C20H18N4 (space group No. 2) | r2SCAN+rVV10 | hole effective mass at 12° from the normal to the bc plane: 3.0 m0 | hole mass m_h at 19° off the b-axis: 8.2 m0 | m_h at 10° to [001]: 20 m0
AsGeNSr2 (space group No. 11) | r²SCAN | hole effective mass along b: 0.29 m0 | hole band mass in a direction inclined at 3° to [100]: 0.86 m0 | hole effective mass at 3° from the normal to the ab plane: 2.9 m0
LiPbCrCl6 (space group P-31c) | r2SCAN+U | in-plane (ab) hole effective mass: 1.0 m0 | m_h* along c: 0.78 m0
CaF6In2 (space group No. 15) | r²SCAN | hole mass 6° off [101]: 1.7 m0 | hole effective mass along b: 2.4 m0 | hole mass 12° off [10−1]: 6.6 m0
Cl2FY (space group No. 71) | r2SCAN+rVV10 | effective mass of holes in the a direction: 1.9 m0 | m_h* along c: 2.1 m0 | hole effective mass along b: 13 m0
Ag5Cl8La (space group No. 82) | r²SCAN | in-plane (ab) hole effective mass: 1.5 m0 | m_h* along c: 19 m0
RbAs2S4 (space group P-1) | r2SCAN+rVV10 | hole mass m_h at 5° off the b-axis: 0.78 m0 | hole mass 9° off [10−1]: 1.2 m0 | hole effective mass at 26° from the normal to the bc plane: 4.4 m0
C11H10Br2O2 (space group No. 2) | r2SCAN+rVV10 | hole band mass in a direction inclined at 12° to [100]: 5.8 m0 | hole mass 11° off the (010) normal: 8.9 m0
LiInP2O7 (lithium indium pyrophosphate) (space group No. 4) | r²SCAN | hole effective mass at 9° from the normal to the bc plane: 7.0 m0 | m_h at 9° to [001]: 11 m0 | hole effective mass along b: 27 m0
Mo2O3(PO4)2 (space group Pnma) | r²SCAN | hole effective mass along b: 7.6 m0 | m_h* along c: 12 m0 | effective mass of holes in the a direction: 15 m0
F8O5Y6 (space group No. 1) | r²SCAN | hole effective mass along b: 0.72 m0
Ca3PbSe4 (space group Cmmm) | r2SCAN+rVV10 | effective mass of holes in the a direction: 0.44 m0 | m_h* along c: 0.80 m0 | hole effective mass along b: 19 m0
Ag2CeCl9K3 (space group No. 164) | r2SCAN+rVV10 | in-plane (ab) hole effective mass: 4.8 m0 | m_h* along c: 7.5 m0
Na2O10UW2 (space group No. 2) | r²SCAN | hole effective mass at 23° from the normal to the bc plane: 3.2 m0 | hole mass m_h at 5° off the b-axis: 4.2 m0 | hole effective mass at 20° from the normal to the ab plane: 4.5 m0
Cu2GdO4 (space group No. 15) | r²SCAN | hole effective mass along b: 3.8 m0 | hole effective mass at 19° from the normal to the bc plane: 6.1 m0 | m_h at 19° to [001]: 12 m0
Br8Cs3KZn2 (space group No. 164) | r2SCAN+rVV10 | in-plane (ab) hole effective mass: 5.7 m0 | m_h* along c: 16 m0
HgO8ThV2 (space group No. 119) | r²SCAN | in-plane (ab) hole effective mass: 7.6 m0 | m_h* along c: 9.0 m0
MgGaF5 (space group P212121) | r²SCAN | m_h* along c: 17 m0 | effective mass of holes in the a direction: 21 m0 | hole effective mass along b: 27 m0
Ba4CoO12Re2 (space group No. 166) | r2SCAN+U | in-plane (ab) hole effective mass: 2.5 m0
AlBa2LiO4 (space group No. 11) | r²SCAN | hole effective mass along b: 2.8 m0 | hole mass 4° off [101]: 5.0 m0
H5Na3Pd (space group No. 127) | r²SCAN | in-plane (ab) hole effective mass: 0.87 m0 | m_h* along c: 2.2 m0
Al4SnTe7 (space group No. 31) | r2SCAN+rVV10 | m_h* along c: 1.1 m0 | effective mass of holes in the a direction: 1.1 m0 | hole effective mass along b: 13 m0
AgV2AsO8 (space group P-3m1) | r²SCAN | in-plane (ab) hole effective mass: 16 m0 | m_h* along c: 3.6 m0
C5H12AlN (space group No. 14) | r2SCAN+rVV10 | hole effective mass at 10° from the normal to the ab plane: 1.1 m0 | hole band mass in a direction inclined at 10° to [100]: 3.1 m0 | hole effective mass along b: 4.1 m0
C10H18Cl3N2O5Tb (space group No. 2) | r2SCAN+rVV10 | hole mass 8° off [110]: 3.7 m0 | hole mass 19° off [1−10]: 8.4 m0
AlAuTe2 (space group No. 84) | r2SCAN+rVV10 | in-plane (ab) hole effective mass: 1.0 m0 | m_h* along c: 0.36 m0
Ba2O6SbZn (space group No. 166) | r²SCAN | in-plane (ab) hole effective mass: 2.5 m0 | m_h* along c: 15 m0
Ba2BrGdO3 (space group No. 129) | r²SCAN | in-plane (ab) hole effective mass: 1.4 m0 | m_h* along c: 44 m0
BiHgInS4 (space group No. 74) | r2SCAN+rVV10 | effective mass of holes in the a direction: 1.3 m0 | m_h* along c: 1.6 m0 | hole effective mass along b: 1.8 m0
C20H12AgN3O3 (space group P-1) | r2SCAN+rVV10 | m_h at 12° to [001]: 17 m0 | hole mass 17° off [111]: 24 m0
NiO8Pt3 (space group No. 166) | r2SCAN+rVV10 | in-plane (ab) hole effective mass: 3.7 m0 | m_h* along c: 13 m0
Cl6InSnTl (space group No. 149) | r2SCAN+rVV10 | in-plane (ab) hole effective mass: 5.1 m0 | m_h* along c: 4.2 m0